DFT results

Calculations on a sheet of Ta2W2S7Se (Cm) (2 layers) with r2SCAN (remark: doubtful) yield an ionization potential of 5.85 eV.